First-principles data

| Compound | Symmetry | Case | Functional | Remark | Result | expt. |
|---|---|---|---|---|---|---|
| Zn2Si2As3P | C2 | - | r2SCAN meta-GGA | - | V/N 21 Å^3/atom | - |
| Nb3GaN | #63 | -0.8% biaxial strain in the (001) plane | optPBE-vdW | - | electronic density of states near the Fermi level (within about 0.2 eV) 0.498 states/eV per atom | - |
| SrPtIn | Pnma | - | MACE-MPA-0 (machine-learned potential) | - | V/N 25 Å^3/atom | - |
| NbMoN2 | #187 | - | GW (G₀W₀@PBEsol) | - | electronic density of states near the Fermi level (within about 0.2 eV) 0.435 states/eV per atom; Fermi-surface average of vF 4.998 10⁵ m/s | - |
| C6H14N8NiO2 | #14 | at 8 GPa | rVV10 | - | electron effective mass 3.74 m_e | - |
| Hf2Ir2Co2InPb | #115 | - | TPSS | - | total magnetic moment per atom 0.4 μB/atom | - |
| KSmS2 | #166 | - | PBEsol+SOC | - | total magnetic moment per atom 1.2 μB/atom | - |
| MgTaCo4Ga2 | P4/mmm | +0.75% uniaxial strain along [110] | SevenNet-0 (machine-learned potential) | - | V/N 13 Å^3/atom | - |
| ullmannite-type IrBiSe | - | -0.8% uniaxial strain along [111] | r2SCAN meta-GGA | - | V/N 21 Å^3/atom | - |
| SnTe2 | P-3m1 | - | optB88-vdW | - | V/N 33 Å^3/atom | - |
| beta-oxygen | #166 | -1% biaxial strain in the (0001) plane | HSE06+D3 | doubtful: two programs disagree under rVV10 | unit-cell parameter a 3.390 Å; c-axis lattice parameter 11.30 Å; average nearest-neighbor distance 1.210 Å; shortest O–neighbor distance in the first coordination shell 1.210 Å; longest O bond length in the first coordination shell 1.210 Å | unstrained O (β, rhombohedral, R-3m): a = 3.307, c = 11.256 Å (28 K, hexagonal axes) |
| TiCo6Si5 | #65 | at 1.5 GPa | r2SCAN meta-GGA | - | total magnetic moment per atom 0.5 μB/atom | - |
| RbLiSiF6 | #149 | - | PET-MAD-S 1.6 (machine-learned potential) | - | C44 17.66 GPa; VRH Poisson's ratio 0.288; longitudinal wave speed cL in a polycrystal 4.340 km s⁻¹; transverse sound velocity vt of the polycrystalline aggregate 2.369 km s⁻¹; Debye temperature derived from elastic moduli 322.4 K | - |
| Au7Si2 | #164 | - | PET-OMat-S (machine-learned potential) | - | formation enthalpy 0.1 eV atom⁻¹ | - |
| C20H16Br2 | P-1 | +1.5% biaxial strain in the (001) plane | rVV10 | doubtful | electron effective mass 1.69 m_e | - |
| Ge6Se5Te | #12 | at 8 GPa | BLYP | - | calculated VBM–CBM gap 0.2 eV | - |
| B1 terbium monotelluride | - | +1% biaxial strain in the (110) plane | LDA (VWN) | - | total magnetic moment per atom 2.8 μB/atom | - |
| Na2AgTl3S6 | #12 | +0.75% biaxial strain in the (001) plane | sX-LDA | - | calculated direct band gap 0.910 eV | - |
| PbZnOTe | #186 | - | evGW0@PBEsol | - | calculated VBM–CBM gap 1.6 eV | - |
| AgSn2InTe4 | #10 | - | r2SCAN meta-GGA | - | formation enthalpy -0.3 eV atom⁻¹ | - |
| Co5PdAl6 | #65 | +1.5% uniaxial strain along [010] | DFT (PBEsol) | - | longest Al bond length in the first coordination shell 2.981 Å; strain averaged over the two transverse directions -0.484 % | - |
| Mn2V3Pt2Ni3 | #123 | - | r2SCAN meta-GGA | doubtful | transverse sound velocity vt of the polycrystalline aggregate 2.808 km s⁻¹; Debye temperature derived from elastic moduli 394.9 K | - |
| ordered CsBaAs0.5Sb0.5 | #99 | - | r2SCAN meta-GGA | without LO-TO splitting | ω_max(Γ) 116 cm⁻¹ | - |
| BeHgSnSe4 | #82 | - | r2SCAN meta-GGA | - | V/N 26 Å^3/atom | - |
| Ga2AlP2As | #139 | - | DFT (PBEsol) | - | incompressibility 95 GPa | - |
| Ni2AuAgPb4 | #10 | on the lattice of Ni2AuAgSn4 | r2SCAN meta-GGA | - | electronic density of states near the Fermi level (within about 0.2 eV) 0.443 states/eV per atom | - |
| NaCl-type chromium monocarbide | - | -2% biaxial strain in the (001) plane | DFT-LDA | - | electronic density of states near the Fermi level (within about 0.2 eV) 1.008 states/eV per atom; Fermi-surface average of vF 3.241 10⁵ m/s | - |
| Cd2Mg5S4Se3 | #160 | - | HSE06 hybrid DFT | - | calculated direct band gap 2.477 eV | - |
| Rb2GeBr2I2 | I4/mmm | - | DFT (PBEsol) | without LO-TO splitting | ω_max(Γ) 98 cm⁻¹ | - |
| CoB2O4 (cobalt metaborate) | #15 | spins up-down-up-down | N12 | - | total magnetic moment per atom 0.0 μB/atom | - |
| NbAuIn | P63/mmc | - | RPA@r²SCAN | - | formation enthalpy -0.1 eV atom⁻¹ | - |
| AlTeF | #2 | - | HSE06+D3(BJ) | - | calculated VBM–CBM gap 2.7 eV | - |